| compound | symmetry | method | remark | result |
|---|---|---|---|---|
| Rb3TaSeTe3 | R3m | r²SCAN | - | elastic stiffness constant C44 5.22 GPa |
| GeSn11 | No. 157 | PET-OMAD-S (machine-learned potential) | - | elastic stiffness constant C44 14.97 GPa; νH 0.315; Vickers hardness (empirical model) 2.597 GPa; polycrystalline longitudinal sound velocity 3.352 km s⁻¹; polycrystalline transverse sound velocity 1.743 km s⁻¹; Debye characteristic temperature from elastic data 179.8 K |
| Zr3TiC2Ga2 | No. 156 | PET-MAD-S 1.6 (machine-learned potential) | - | elastic stiffness constant C44 95.09 GPa; νH 0.200; polycrystalline longitudinal sound velocity 6.452 km s⁻¹; polycrystalline transverse sound velocity 3.951 km s⁻¹; Debye characteristic temperature from elastic data 513.6 K |
| Cr4Mg2CAs | No. 164 | PET-OMat-S (machine-learned potential) | - | elastic stiffness constant C44 56.36 GPa; νH 0.136; polycrystalline longitudinal sound velocity 5.011 km s⁻¹; polycrystalline transverse sound velocity 3.252 km s⁻¹; Debye characteristic temperature from elastic data 443.8 K |
| Pd2Cu3Ni2 | No. 160 | SevenNet-0 (machine-learned potential) | - | elastic stiffness constant C44 41.46 GPa; νH 0.376; polycrystalline longitudinal sound velocity 4.894 km s⁻¹; polycrystalline transverse sound velocity 2.182 km s⁻¹; Debye characteristic temperature from elastic data 313.4 K |
| CoWF6 | R-3 | CHGNet 0.3.0 (machine-learned potential) | - | elastic stiffness constant C44 18.20 GPa; νH 0.335; polycrystalline longitudinal sound velocity 3.015 km s⁻¹; polycrystalline transverse sound velocity 1.503 km s⁻¹; Debye characteristic temperature from elastic data 205.9 K |
| TaMoCo10 | No. 148 | SevenNet-l3i5 (machine-learned potential) | - | elastic stiffness constant C44 57.75 GPa; νH 0.362; polycrystalline longitudinal sound velocity 5.311 km s⁻¹; polycrystalline transverse sound velocity 2.471 km s⁻¹; Debye characteristic temperature from elastic data 365.7 K |
| KUF6 | No. 148 | HISS | - | elastic stiffness constant C44 4.10 GPa; largest atomic spin magnetic moment 0.855 Bohr magnetons; νH 0.290; polycrystalline longitudinal sound velocity 1.912 km s⁻¹; polycrystalline transverse sound velocity 1.040 km s⁻¹; Debye characteristic temperature from elastic data 133.1 K |
| Zn8S5Se2Te | No. 156 | Stillinger-Weber (force field) | - | elastic stiffness constant C44 28.02 GPa; νH 0.341; polycrystalline longitudinal sound velocity 5.556 km s⁻¹; polycrystalline transverse sound velocity 2.727 km s⁻¹; Debye characteristic temperature from elastic data 326.1 K |
| Ge9Sn | No. 82 | PET-OMAD-S (machine-learned potential) | - | elastic stiffness constant C44 43.64 GPa; νH 0.255; Vickers hardness (empirical model) 5.269 GPa; polycrystalline longitudinal sound velocity 4.445 km s⁻¹; polycrystalline transverse sound velocity 2.548 km s⁻¹; Debye characteristic temperature from elastic data 292.7 K |
| CuZnHgBSe4 | No. 82 | PET-OMAD-S (machine-learned potential) | - | elastic stiffness constant C44 37.09 GPa; νH 0.322; polycrystalline longitudinal sound velocity 4.059 km s⁻¹; polycrystalline transverse sound velocity 2.078 km s⁻¹; Debye characteristic temperature from elastic data 253.4 K |
| MgHgPb2P4 | No. 82 | r²SCAN | - | elastic stiffness constant C44 35.38 GPa; νH 0.301; polycrystalline longitudinal sound velocity 3.892 km s⁻¹; polycrystalline transverse sound velocity 2.077 km s⁻¹; Debye characteristic temperature from elastic data 231.2 K |
| EuCuSH | No. 129 | SevenNet-l3i5 (machine-learned potential) | - | elastic stiffness constant C44 37.88 GPa; νH 0.294; polycrystalline longitudinal sound velocity 4.251 km s⁻¹; polycrystalline transverse sound velocity 2.296 km s⁻¹; Debye characteristic temperature from elastic data 302.8 K |
| KLiInAs | No. 160 | MACE-MPA-0 (machine-learned potential) | - | elastic stiffness constant C44 7.80 GPa; νH 0.282; polycrystalline longitudinal sound velocity 3.216 km s⁻¹; polycrystalline transverse sound velocity 1.772 km s⁻¹; Debye characteristic temperature from elastic data 191.7 K |
| TaIr3Al2 | No. 194 | PET-OMAD-S (machine-learned potential) | - | elastic stiffness constant C44 94.89 GPa; νH 0.309; polycrystalline longitudinal sound velocity 4.987 km s⁻¹; polycrystalline transverse sound velocity 2.620 km s⁻¹; Debye characteristic temperature from elastic data 355.9 K |
| YAuAg | No. 107 | MACE-MPA-0 (machine-learned potential) | - | elastic stiffness constant C44 29.92 GPa; νH 0.321; polycrystalline longitudinal sound velocity 3.598 km s⁻¹; polycrystalline transverse sound velocity 1.849 km s⁻¹; Debye characteristic temperature from elastic data 221.6 K |
| NaCl-type yttrium monotelluride | - | r²SCAN | - | elastic stiffness constant C44 10.38 GPa; νH 0.328 |
| In4GaP5 | No. 82 | SevenNet-l3i5+D3(BJ) (machine-learned potential) | - | elastic stiffness constant C44 41.36 GPa; νH 0.260; Vickers hardness (empirical model) 5.312 GPa; polycrystalline longitudinal sound velocity 4.825 km s⁻¹; polycrystalline transverse sound velocity 2.748 km s⁻¹; Debye characteristic temperature from elastic data 313.6 K |
| CsKH2Cl4 | I422 | PET-MAD-S 1.6 (machine-learned potential) | - | elastic stiffness constant C44 5.44 GPa; νH 0.346 |
| MnFe7 | No. 225 | PBEsol | doubtful | elastic stiffness constant C44 226.6 GPa; largest atomic spin magnetic moment 2.200 Bohr magnetons; νH 0.251; polycrystalline longitudinal sound velocity 6.808 km s⁻¹; polycrystalline transverse sound velocity 3.925 km s⁻¹; Debye characteristic temperature from elastic data 597.2 K |
| SrInB2O6 | R-3 | MACE-MPA-0 (machine-learned potential) | - | elastic stiffness constant C44 27.29 GPa; νH 0.354; polycrystalline longitudinal sound velocity 5.570 km s⁻¹; polycrystalline transverse sound velocity 2.646 km s⁻¹; Debye characteristic temperature from elastic data 376.4 K |
| Pu2Pt2Ga | No. 127 | PET-OMat-S (machine-learned potential) | not the ground state | elastic stiffness constant C44 38.82 GPa; νH 0.354; polycrystalline longitudinal sound velocity 3.074 km s⁻¹; polycrystalline transverse sound velocity 1.461 km s⁻¹; Debye characteristic temperature from elastic data 175.8 K |
| Ru2NiAl | P4/mmm | PET-OMat-S (machine-learned potential) | - | elastic stiffness constant C44 159.8 GPa; νH 0.308; polycrystalline longitudinal sound velocity 6.177 km s⁻¹; polycrystalline transverse sound velocity 3.254 km s⁻¹; Debye characteristic temperature from elastic data 462.0 K |
| Ba2ScTaO6 | No. 123 | MACE-MPA-0 (machine-learned potential) | - | elastic stiffness constant C44 87.29 GPa; νH 0.244; polycrystalline longitudinal sound velocity 6.266 km s⁻¹; polycrystalline transverse sound velocity 3.647 km s⁻¹; Debye characteristic temperature from elastic data 494.1 K |